| formula | symmetry | theory | B_0 [GPa] | experimental value |
|---|---|---|---|---|
| Ta3W4GeSi13 | C2 | r2SCAN+rVV10 | 217 | - |
| rhombohedral TlCu3In6GeTe13 | R3 | r2SCAN+rVV10 | 29 | - |
| orthorhombic LaMgCo | Cmcm | DFT-r2SCAN | 42 | - |
| hexagonal YAlSi | P-6m2 | DFT-r2SCAN | 89 | - |
| orthorhombic PbHfSe3 | Pnma | r2SCAN+rVV10 | 34 | - |
| MgGeSe3 | Pm | DFT-r2SCAN | 26 | - |
| Ag2Sc3AsTe4 | R-3m | r2SCAN+rVV10 | 60 | - |
| trigonal Ni2BeSi2 | P-3m1 | DFT-PBEsol | 184 | - |
| Li3Pd4Be16Al | P-43m | DFT-r2SCAN | 127 | - |
| HgIn2Te4 | P-42m | r2SCAN+rVV10 | 31 | HgIn2Te4 (defect stannite, I-42m): bulk modulus = 29.9 GPa (single crystal, 77 K, ultrasonic) |
| orthorhombic CsHgSbTe3 | Pmn2_1 | DFT-r2SCAN | 11 | - |
| orthorhombic HgSe | Pnma | DFT-r2SCAN | 17 | HgSe (zincblende, F-43m): bulk modulus = 50 GPa |
| trigonal Y2TeO6 | P321 | DFT-r2SCAN | 131 | - |
| tetragonal K2SnTe5 | I4/mcm | DFT-r2SCAN | 18 | - |
| monoclinic CaLa(O2)2F | Cm | DFT-r2SCAN | 82 | - |
| rhombohedral CoGa | R-3 | DFT-r2SCAN | 168 | - |